{"compound": "Cd2AsSe4F", "space_group": "P1, triclinic", "method": "r2SCAN+rVV10", "formation enthalpy [eV per atom]": -0.70}